DFT results

Be3 Mg1 Se3 Te1 (Pmn2<sub>1</sub>, No. 31) / DFT-r2SCAN / bulk modulus B: 65 GPa
Nb5 Te4 (I4/m, No. 87) / DFT-r2SCAN / bulk modulus B: 82 GPa